Computed values

crystal, space group, functional, formation energy [eV/atom]
KLiNi2O4, C2/m, r²SCAN, -1.4
RbTlBr2, Amm2, r2SCAN+rVV10, -1.5
Cs2BaP2O7, "C2, #5", r²SCAN, -2.7
ZnMn2N2, "I4/mmm, #139", r²SCAN, -0.3
LiPrZnSb2, "P21/m, #11", r2SCAN+rVV10, -0.8
Cs2TiNbSe6, "Cm, #8", r2SCAN+rVV10, -1.2
ThMn2B2, "I4/mmm, #139", r²SCAN, -0.3
NaAcTe2, "Fm-3m, #225", PBE, -1.3
U2BN, P-3m1, r²SCAN, -0.8
TlMoF4, C2, r²SCAN, -2.4
Li7Mn5As6, "C222, #21", r²SCAN, -0.7
CaOs2B2, "I4/mmm, #139", PBE, -0.2
CuWO3F2, Cc, r²SCAN, -2.1
Co3PtN, "Pm-3m, #221", r²SCAN, 0.0
SrSmIr, Pbcm, r²SCAN, -0.5
CuGa2AsTe2, I-4m2, HSE06, -0.4
RbMnP, "P4/nmm, #129", PBE, -0.4
AlVI6, C2/m, r2SCAN+rVV10, -0.6
Sr3Ir4Ga4, "I-43m, #217", r²SCAN, -0.6
MgVO2, R-3m, r²SCAN, -2.6
NiCo2FeSe4, "I-42m, #121", r²SCAN, -0.3
Ba2PI2, "C2/m, #12", r2SCAN+rVV10, -1.7
Zr3N4, P63/m, PBE, -1.4
KCr2F6, "Cm, #8", r2SCAN+U, -3.0
Ti6PtAuN2, "Fm-3m, #225", r²SCAN, -1.2
EuMg2In5, P4/mmm, PBE, -0.2
NaSrAs, "F-43m, #216", r²SCAN, -1.0
HfPtAl, P63/mmc, r²SCAN, -1.0
LuBiF6, "P-6, #174", r2SCAN+rVV10, -3.5
PtHf2MoO6, "Cmmm, #65", r²SCAN, -2.3
CaIrNbO6, "P21, #4", r2SCAN+rVV10, -2.2
BaSiB2O6, "P32, #145", r²SCAN, -2.9